First-principles data

We ran r2SCAN+U, scaled to measurement on Mg4ZnS5 (I-4m2, #119) and found that its r²SCAN+U emission energy Eem of Mn²⁺ is 2.34 eV.